DFT results

compound; symmetry; case; method; result
Na2GeN2; I4/mmm; -0.75% biaxial strain in the (100) plane; HSEsol; lowest zone-center optical phonon frequency (negative if imaginary) 89.43 cm^-1
BaSe2S; P-421m; -3% uniaxial strain along [100], other dimensions held; HSE06 hybrid DFT; lowest zone-center optical phonon frequency (negative if imaginary) 65.80 cm^-1
hexagonal ZrS2; P63mc; (0001) biaxial strain, ε = -1.5%; rev-vdW-DF2; lowest zone-center optical phonon frequency (negative if imaginary) 22.94 cm^-1
monoclinic ZnSc2SeS3; Cm; -; DFT (PBEsol); "lowest zone-center optical phonon frequency (negative if imaginary) 72.43 cm^-1; average high-frequency dielectric constant 5.861; directionally averaged long-wavelength refractive index 2.421"
cubic MnRuCoAl; F-43m; -; PET-OMat-S (machine-learned potential); lowest zone-center optical phonon frequency (negative if imaginary) 220.7 cm^-1
rhombohedral ZnTlAsSe; R3m; -; r2SCAN meta-GGA; "lowest zone-center optical phonon frequency (negative if imaginary) 38.75 cm^-1; direction-averaged lattice contribution to the thermal conductivity at room temperature 4.113 W/(m·K); κL (⊥ c, 300 K) 4.291 W/(m·K); κph ∥ c at room temperature 3.757 W/(m·K); directionally averaged lattice thermal conductivity at room temperature without isotope scattering 4.139 W/(m·K)"
monoclinic CsRbGe2F6; Pm; -; DFT (PBEsol); "lowest zone-center optical phonon frequency (negative if imaginary) 32.75 cm^-1; average high-frequency dielectric constant 2.471; directionally averaged long-wavelength refractive index 1.572"
monoclinic ZnHgSe2; Cm; [001] axis strained uniaxially by +2%; r2SCAN meta-GGA; lowest zone-center optical phonon frequency (negative if imaginary) 16.63 cm^-1
1T-HfS2; P-3m1; -; rev-vdW-DF2; lowest zone-center optical phonon frequency (negative if imaginary) 152.9 cm^-1
hexagonal W2N; P63/mmc; (0001) biaxial strain, ε = +1.6%; DFT (PBEsol); lowest zone-center optical phonon frequency (negative if imaginary) 38.30 cm^-1
alpha-Zn2V2O7; C2/c; +1.5% shear strain between [010] and [100]; DFT (PBEsol); "lowest zone-center optical phonon frequency (negative if imaginary) 72.53 cm^-1; average high-frequency dielectric constant 4.478; directionally averaged long-wavelength refractive index 2.116"
orthorhombic InAl5PAs5; Pmm2; under an applied pressure of 4 GPa; DFT (PBEsol); "lowest zone-center optical phonon frequency (negative if imaginary) 47.99 cm^-1; direction-averaged lattice contribution to the thermal conductivity at room temperature 20.87 W/(m·K); directionally averaged lattice thermal conductivity at room temperature without isotope scattering 20.89 W/(m·K)"
monoclinic Sr2Lu2Cu2Se3S3; Cm; -; DFT (PBEsol); lowest zone-center optical phonon frequency (negative if imaginary) 49.44 cm^-1
cubic Fr2KYBr6; Fm-3m; -; PET-MAD-S 1.6 (machine-learned potential); lowest zone-center optical phonon frequency (negative if imaginary) 17.08 cm^-1
rhombohedral MgAcSnBr; R-3m; -; HSE06+D3(BJ); lowest zone-center optical phonon frequency (negative if imaginary) 37.14 cm^-1
tetragonal CuNb2Sb3; P-4m2; [001] axis strained uniaxially by +1.5%; DFT (PBEsol); lowest zone-center optical phonon frequency (negative if imaginary) 90.27 cm^-1